Cr$_4$InGeC$_2$ (P-6m2), neutral Ge vacancy (V$_\text{Ge}$), cell size N$_{atoms}$ = 32
functional: GGA-PBEsol
density of states within about 0.4 eV of the Fermi energy: 0.949 states/eV per atom
spin polarization P close to the Fermi level: 2.48 %
total magnetic moment per cell: 0.761 μ_B
largest local magnetic moment (spin contribution): 0.489 μ_B

FeSi$_2$ (Cmce), Cl-for-Fe substitution (Cl$_\text{Fe}$) (site 2 of 2), 1-in-16 replacement
functional: r2SCAN+rVV10
calculated HOMO-LUMO gap: 0.182 eV

LiBaBiCl$_6$ (P312)
functional: r²SCAN
E$_f$: -1.93 eV/atom

YFe$_4$Sn$_6$(001) surface (I-42m), thickness t = 9.4 Å
functional: r²SCAN
work function Φ: 4.59 eV